1. ZnCuSrGe2, (100)-oriented film, thickness ≈ 9 Å, indices referred to the ordered cell: r²SCAN average DOS within approximately ±0.2 eV of the Fermi level 0.417 states/eV per atom